First-principles data

| crystal | symmetry | case | functional | distance between Ba and its nearest neighbor O in the +2 charge state [Å] | magnitude of the Ba displacement from its lattice site for defect charge +2 [Å] | distance between Ba and its nearest neighbor O in the +1 charge state [Å] | magnitude of the Ba displacement from its lattice site for defect charge +1 [Å] | distance between Ba and its nearest neighbor O in the 0 charge state [Å] | magnitude of the Ba displacement from its lattice site for defect charge 0 [Å] |
|---|---|---|---|---|---|---|---|---|---|
| MgAl₂O₄ spinel | No. 227 | Ba replacing Al | DFT-HSE06 | 2.28 | 0.00 | 2.28 | 0.02 | 2.26 | 0.08 |